First-principles data

crystal	space group	case	method	result
orthorhombic Al1 As1 In1 Sb1	Pmm2	lattice fixed to that of InAlPSb	GGA-PBE	calculated VBM–CBM gap 0.00 eV
GeSiO4	P63	at 12 GPa	GGA-PBE	relative volume variation -16.88 %
monoclinic Hf1 N2 Nb1	Cm	(001) in-plane biaxial strain of -1%	GGA-PBEsol	atomic volume 10.8 Å³ per atom
trigonal Cd2 Hg3 Mg1 S6	P3m1	-	r²SCAN	calculated density 5.705 g cm⁻³; mean nearest-neighbour distance 2.530 Å; unit-cell parameter a 4.157 Å; c-axis lattice parameter 20.29 Å; average distance from the S site to its 4 nearest neighbors 2.543 Å